## polar orthorhombic (Pca21) Hf0.5Zr0.5O2 with Al on 12.5% of the cation sites and Ta on 12.5% of the cation sites, stress-free, one quasi-random Hf12Zr12Al4Ta4O64 cell, uniform polarization reversal through the tetragonal structure
r²SCAN+rVV10 results
remark: not checked against measurements; the tetragonal structure is distorted; the reversed state isn't stable
barrier to reach the tetragonal phase: 28.8 meV per formula unit

## vacancy-compensated Pb-doped Pca2₁ Hf0.5Zr0.5O2, Pb on 6.25% of cation sites and vacancies on 3.12% of O sites, no applied stress, one quasirandom Hf15Zr15Pb2O62 supercell, single-domain homogeneous reversal by way of the T phase (P4_2/nmc)
r²SCAN+rVV10 results
remark: not checked against measurements; the tetragonal structure is distorted; the reversed state isn't stable
barrier to reach the tetragonal phase: 42.5 meV per formula unit

## charge-compensated La/Ce co-doped polar orthorhombic Hf0.5Zr0.5O2 (Pca2_1) with La on 12.5% and Ce on 6.25% of cation sites and vacancies on 3.12% of O sites, no applied stress, one quasirandom Hf13Zr13La4Ce2O62 supercell, single-domain homogeneous reversal by way of the T phase (P4_2/nmc)
HSE06 on r²SCAN+rVV10 geometries results
remark: not checked against measurements; the polar phase is strongly distorted; the tetragonal structure is distorted; the reversed state isn't stable
barrier to reach the tetragonal phase: 7.5 meV per formula unit

## vacancy-compensated Ga-doped Pca2₁ Hf0.5Zr0.5O2, Ga on 6.25% of cation sites and vacancies on 1.56% of O sites, (111) film, +2% biaxial strain, Hf15Zr15Ga2O63 SQS cell, homogeneous polarization switching via the tetragonal phase
HSE06 on r²SCAN+rVV10 geometries results
remark: not checked against measurements; the tetragonal structure is distorted; the reversed state isn't stable
barrier to reach the tetragonal phase: 21.3 meV per formula unit

## vacancy-compensated Pb-doped Pca2₁ ZrO2, Pb on 6.25% of cation sites and vacancies on 3.12% of O sites, no applied stress, one quasirandom Zr30Pb2O62 supercell, single-domain homogeneous reversal by way of the T phase (P4_2/nmc)
HSE06 on r²SCAN+rVV10 geometries results
remark: not checked against measurements; the tetragonal structure is distorted; the reversed state isn't stable
barrier to reach the tetragonal phase: 37.8 meV per formula unit

## vacancy-compensated Al-doped Pca2₁ ZrO2, Al on 6.25% of cation sites and vacancies on 1.56% of O sites, (111) film, -1% biaxial strain, Zr30Al2O63 SQS cell, homogeneous polarization switching via the tetragonal phase
r²SCAN+rVV10 results
remark: not checked against measurements; the polar phase is strongly distorted; the reversed state isn't stable
barrier to reach the tetragonal phase: 5.0 meV per formula unit